Simulation summary

| Compound | Symmetry | System | Functional | Remark | Result |
|---|---|---|---|---|---|
| CuInSb | I4mm, No. 107 | - | LDA | doubtful | DOS near E<sub>F</sub> (about ±0.2 eV) 0.422 states/eV per atom; Fermi-surface average of v<sub>F</sub> 8.559 10⁵ m/s |
| CoAuSn8 | C222 | - | PBEsol | - | DOS near E<sub>F</sub> (about ±0.2 eV) 0.416 states/eV per atom |
| CuCl2 | P4/mmm | - | PBE+D3 | doubtful | DOS near E<sub>F</sub> (about ±0.2 eV) 0.535 states/eV per atom |
| PbAlGeH | P3m1 | - | PBE+SOC | - | DOS near E<sub>F</sub> (about ±0.2 eV) 0.133 states/eV per atom |
| Pd<sub>2</sub>GeSi | P4mm, No. 99 | - | PBE | - | DOS near E<sub>F</sub> (about ±0.2 eV) 0.252 states/eV per atom; Fermi-surface average of v<sub>F</sub> 7.517 10⁵ m/s |
| ScY | P-6m2, No. 187 | - | SCAN | - | DOS near E<sub>F</sub> (about ±0.2 eV) 1.711 states/eV per atom; Fermi-surface average of v<sub>F</sub> 2.835 10⁵ m/s |
| CoCu3 | Pmmm | +3% biaxial strain in the (001) plane, other dimensions held | PBEsol | - | DOS near E<sub>F</sub> (about ±0.2 eV) 0.924 states/eV per atom; Fermi-surface average of v<sub>F</sub> 2.871 10⁵ m/s; spin polarisation in the vicinity of the Fermi level -65.13 %; highest spin magnetic moment among all atomic sites 1.529 Bohr magnetons; average in-plane stress (tensile positive) 10.82 GPa |
| rutile vanadium dioxide | - | - | PBEsol | - | DOS near E<sub>F</sub> (about ±0.2 eV) 0.503 states/eV per atom; spin polarisation in the vicinity of the Fermi level 83.25 %; highest spin magnetic moment among all atomic sites 0.801 Bohr magnetons |
| hcp Al | P63/mmc | -2.4% biaxial strain in the (0001) plane | SCAN | - | DOS near E<sub>F</sub> (about ±0.2 eV) 0.395 states/eV per atom; average in-plane stress (tensile positive) -2.470 GPa |
| LaInGa | P-6m2, No. 187 | - | PBEsol | - | DOS near E<sub>F</sub> (about ±0.2 eV) 0.553 states/eV per atom; Fermi-surface average of v<sub>F</sub> 4.984 10⁵ m/s |
| RhPt | P4/mmm, No. 123 | +0.8% (110) biaxial strain | PBEsol+SOC | - | DOS near E<sub>F</sub> (about ±0.2 eV) 1.595 states/eV per atom |
| NbMo3C2N2 | P3m1 | +1.2% biaxial strain in the (0001) plane | r²SCAN | - | DOS near E<sub>F</sub> (about ±0.2 eV) 0.281 states/eV per atom; strain energy 7.039 meV per atom; average in-plane stress (tensile positive) 8.359 GPa |
| CuSnAl2S5 | P3m1 | at 4 GPa | rev-vdW-DF2 | - | DOS near E<sub>F</sub> (about ±0.2 eV) 0.329 states/eV per atom |
| CsCl-type HfCo | - | - | r²SCAN | - | DOS near E<sub>F</sub> (about ±0.2 eV) 0.396 states/eV per atom; Fermi-surface average of v<sub>F</sub> 5.632 10⁵ m/s; highest spin magnetic moment among all atomic sites 1.416 Bohr magnetons |
| CrMn<sub>3</sub>Zn<sub>4</sub> | P4/mmm, No. 123 | - | PBEsol | not the ground state; doubtful | DOS near E<sub>F</sub> (about ±0.2 eV) 0.491 states/eV per atom; spin polarisation in the vicinity of the Fermi level -26.05 % |
| SbTaBi2F2 | P-6m2 | - | LDA | - | DOS near E<sub>F</sub> (about ±0.2 eV) 0.384 states/eV per atom |
| NbMoS<sub>2</sub>Se<sub>2</sub> | P3m1, No. 156 | -1.6% (0001) biaxial strain | PBE+D3(BJ) | - | DOS near E<sub>F</sub> (about ±0.2 eV) 0.457 states/eV per atom; strain energy 7.560 meV per atom; average in-plane stress (tensile positive) -3.814 GPa |
| Ag<sub>2</sub>InSb | Pmma, No. 51 | - | r2SCAN+rVV10 | - | DOS near E<sub>F</sub> (about ±0.2 eV) 0.365 states/eV per atom |
| cerium monosulfide | Fm-3m, No. 225 | - | PBE | doubtful | DOS near E<sub>F</sub> (about ±0.2 eV) 2.135 states/eV per atom |
| NbTi<sub>3</sub>Si<sub>4</sub> | Pmmm, No. 47 | +2.4% biaxial strain parallel to (001), zero out-of-plane strain | PBEsol | - | DOS near E<sub>F</sub> (about ±0.2 eV) 0.636 states/eV per atom; strain energy 14.02 meV per atom; average in-plane stress (tensile positive) 6.405 GPa |
| PbSiBi<sub>2</sub> | R3m, No. 160 | - | PW91 | - | DOS near E<sub>F</sub> (about ±0.2 eV) 0.416 states/eV per atom; Fermi-surface average of v<sub>F</sub> 5.889 10⁵ m/s |
| RuNiGe<sub>2</sub> | P2<sub>1</sub>, No. 4 | -2.4% biaxial strain parallel to (010), zero out-of-plane strain | PBEsol | doubtful | DOS near E<sub>F</sub> (about ±0.2 eV) 0.175 states/eV per atom |
| SnGe<sub>2</sub>C | R3m, No. 160 | - | rev-vdW-DF2 | - | DOS near E<sub>F</sub> (about ±0.2 eV) 0.063 states/eV per atom |
| Ca<sub>2</sub>C | R-3m, No. 166 | lattice fixed to that of Ca<sub>2</sub>N | PBE+D3 | - | DOS near E<sub>F</sub> (about ±0.2 eV) 1.395 states/eV per atom; Fermi-surface average of v<sub>F</sub> 1.538 10⁵ m/s |